We ran SCAN on LaBi [P4/mmm] (at a pressure of 3 GPa) and found that its D(E) averaged from about 0.2 eV below to about 0.2 eV above EF is 0.383 states/eV per atom.
We ran HSE12 on TiMo2Al2 [P4/mbm] and found that its D(E) averaged from about 0.2 eV below to about 0.2 eV above EF is 0.106 states/eV per atom.
We ran LDA on PtAgF6 [R-3] and found that its D(E) averaged from about 0.2 eV below to about 0.2 eV above EF is 0.958 states/eV per atom.
When PbRhF6 [R-3m] is calculated with TM, the D(E) averaged from about 0.2 eV below to about 0.2 eV above EF is 0.698 states/eV per atom, the degree of spin polarisation around EF is -94.65 % and the largest local spin magnetic moment μ_spin is 0.629 μ_B.
When Ir3CuAl3 [R3m] (-3.6% equibiaxial strain in (10-10), other strain components zero) is calculated with vdW-DF-C09, the D(E) averaged from about 0.2 eV below to about 0.2 eV above EF is 0.571 states/eV per atom.
When IrCoIn2 [P4/mmm] is calculated with rSCAN, the D(E) averaged from about 0.2 eV below to about 0.2 eV above EF is 0.346 states/eV per atom, the avg. Fermi velocity vF is 5.423 10⁵ m/s, the degree of spin polarisation around EF is -15.26 % and the largest local spin magnetic moment μ_spin is 1.162 μ_B.
When Li3ScBi2 [P-3m1] is calculated with PBEsol+SOC, the D(E) averaged from about 0.2 eV below to about 0.2 eV above EF is 0.221 states/eV per atom.
We ran PBEsol on CdGa2 [I4/mmm] (remark: doubtful) and found that its D(E) averaged from about 0.2 eV below to about 0.2 eV above EF is 0.402 states/eV per atom and its avg. Fermi velocity vF is 12.15 10⁵ m/s.